DFT results

According to HSE, the V_C-O_C complex in 4H-carborundum (h and k C sites, moment 0 μB for q = 0 and 1 μB for q = -1, metastable structure for q = 0) has a mass-weighted lattice relaxation ΔQ between the 0 and -1 charge states of 1.03 amu^½ Å and a ΔR_max between charge states 0 and -1 of 0.08 Å.